Simulation summary

cubic ZnIrRhZr in F$\bar{4}$3m by r2SCAN meta-GGA => mean Zr Bader volume 11.8 Å3, mean Rh Bader volume 17.8 Å3, mean Ir Bader volume 21.0 Å3, mean Zn Bader volume 11.5 Å3